Calculated properties

r²SCAN run on tetragonal Zn₂Ir₄TiHf [P4/mmm] finished: compression modulus = 239 GPa
r2SCAN+rVV10 run on monoclinic SnCuNa₃Se₄ [P2₁/c] finished: bulk modulus divided by modulus of rigidity = 2.28, longitudinal speed of sound = 3.28 km/s, transverse sound velocity = 1.73 km/s, mean sound velocity vm = 1.93 km/s, characteristic Debye temperature Θ = 197 K, κL,min = 0.44 W/(m·K)
r²SCAN run on tetragonal AgNi₄Mg₅ [P4/mmm] finished: elastic stiffness constant C11 = 126 GPa, elastic stiffness constant C12 = 65.0 GPa, elastic stiffness constant C13 = 74.3 GPa, elastic stiffness constant C33 = 120 GPa, elastic stiffness constant C44 = 72.0 GPa, elastic stiffness constant C66 = 63.5 GPa
r2SCAN+rVV10 run on CrAsTe4 [P2/m] finished: As quadrupolar coupling constant CQ (absolute value) = 20.3 MHz, highest-frequency As NQR line = 10.3 MHz
r²SCAN run on orthorhombic K₃EuB₂O₆ [Pnnm] finished: effective mass of holes in the c direction = 1.4 m_0, hole effective mass along b = 1.5 m_0, effective hole mass parallel to a = 30 m_0
r²SCAN run on Sr2Pd6AsTe [Pmmn] finished: computed energy gap including spin-orbit interaction = 0.00 eV
r²SCAN run on Zr8C3O2 [C2/m] finished: ε′(633 nm) = 1.5, imaginary part of the relative permittivity at 633 nm = 14
r²SCAN run on tetragonal WNb [P4/nmm] finished: occupation n_4d per Nb atom = 4.3, occupied Nb 4d band center relative to the Fermi level = -1.98 eV, occupation n_5d per W atom = 4.9, occupied W 5d band center relative to the Fermi level = -2.27 eV
r2SCAN+rVV10 run on monoclinic U₂PaK₃As₆ [C2/m] finished: mean K Bader volume = 22.3 Å^3, mean Pa Bader volume = 22.0 Å^3, mean U Bader volume = 21.7 Å^3, mean As Bader volume = 36.6 Å^3
r²SCAN run on orthorhombic Zn₂Dy [Imma] finished: mean Dy Bader volume = 17.9 Å^3, mean Zn Bader volume = 20.3 Å^3
r²SCAN run on trigonal Na₂PtF₆ (sodium hexafluoroplatinate) [P321] finished: mean atoms-in-molecules (AIM) charge on Na = 0.91 e, mean atoms-in-molecules (AIM) charge on Pt = 2.03 e, mean atoms-in-molecules (AIM) charge on F = -0.64 e
r²SCAN run on Pt3Bi2Sb [Cmcm] finished: ε′(633 nm) = -17, imaginary part of the relative permittivity at 633 nm = 18
r2SCAN+rVV10 run on tetragonal WOBr₄ (tungsten(VI) oxytetrabromide) [I4/m] finished: occupation n_5d per W atom = 3.7, barycentre of the filled part of the W 5d band referenced to the valence band edge Ev = -3.79 eV, occupation n_2p per O atom = 4.7, barycentre of the filled part of the O 2p band referenced to the valence band edge Ev = -4.36 eV, occupation n_4p per Br atom = 5.2, barycentre of the filled part of the Br 4p band referenced to the valence band edge Ev = -1.64 eV
r²SCAN run on cubic RhCoHfSc [F-43m] finished: average volume per atom = 16.4 Å3/atom
r2SCAN shifted to the HSE06 gap run on Al2SiS [I-42d] finished: refractive index at 589 nm (E ⊥ c) = 3.29, c-axis refractive index at 589 nm = 3.40
r2SCAN shifted to the HSE06 gap run on tetragonal CuSrTeF [P4/nmm] finished: long-wavelength index of refraction = 2.45, high-frequency dielectric constant = 6.02, index of refraction at 589 nm = 2.63, long-wavelength Δn = 0.139, optical birefringence at 589 nm = 0.203, threshold energy for direct absorption of 1 per micrometer = 2.92 eV